Calculations on monoclinic Hg2Pb3S8Sn3 (Cm) with DFT (PBEsol) (remark: doubtful: the gap is so narrow that the bands may be inverted) yield an effective mass of electrons of 0.18 mₑ.

With HSE06+D3(BJ), we obtain for monoclinic C14H8N2 (P21) (at 3 GPa) (remark: doubtful: the cell isn't fully relaxed) an effective mass of electrons of 1.94 mₑ.

With rev-vdW-DF2, we obtain for Ca2CN2H2 (P-3m1) an effective mass of electrons of 0.84 mₑ.

With r2SCAN+D4, we obtain for monoclinic C2H9N4O4P (Cc) (at 3 GPa) an effective mass of electrons of 3.69 mₑ.

With hybrid DFT (HSE06), we obtain for Sr3CaO12 (C2) (+1.8% shear strain between [010] and [001]) an effective mass of electrons of 1.26 mₑ.

Calculations on monoclinic Ag3AuK4S8Zr2 (C2) (-0.8% uniaxial strain along [001]) with DFT (r2SCAN) yield an effective mass of electrons of 0.40 mₑ.

With vdW-DF-cx, we obtain for orthorhombic thiourea (P21212) an effective mass of electrons of 1.29 mₑ.

With r2SCAN+D3(BJ), we obtain for rhombohedral tin disulfide (R-3m) an effective mass of electrons of 0.50 mₑ.

Calculations on wolframite-type gallium tantalate (P2/c) (+2% biaxial strain in the (010) plane) with DFT (r2SCAN) yield an effective mass of electrons of 0.93 mₑ.

With DFT-LDA, we obtain for monoclinic BaSrTe4Tl4 (P2/m) an effective mass of electrons of 0.38 mₑ.

Calculations on orthorhombic BTO (+1.8% shear strain between [001] and [010]) with GLLB-SC yield an effective mass of electrons of 0.98 mₑ. Experiment gives BaTiO3 (P4mm) an electron mass of 6.5 m_e (n-type).

Calculations on monoclinic silica (C2/m) with hybrid DFT (HSE06) yield an effective mass of electrons of 0.64 mₑ. In experiments on SiO2 (amorphous), the electron mass is 0.5 m_e (film, tunnelling effective mass, thermally grown thin oxide, Fowler-Nordheim tunnelling).

Calculations on orthorhombic AlAs3Ga4P2 (Imm2) (+2.4% biaxial strain in the (010) plane) with DFT (r2SCAN) (remark: doubtful) yield an effective mass of electrons of 0.09 mₑ.

Calculations on tetragonal strontium hafnate (I4/mcm) (+1.5% uniaxial strain along [110], other dimensions held) with DFT (PBEsol) yield an effective mass of electrons of 0.62 mₑ.

With r2SCAN+rVV10, we obtain for 2H-MoTe2 (P63/mmc) (-0.75% biaxial strain in the (11-20) plane) (remark: doubtful) an effective mass of electrons of 0.50 mₑ.

Calculations on an ultrathin sheet of S2Sb2Se (-1.5% biaxial strain in its plane) with DFT (r2SCAN) yield an effective mass of electrons of 0.22 mₑ.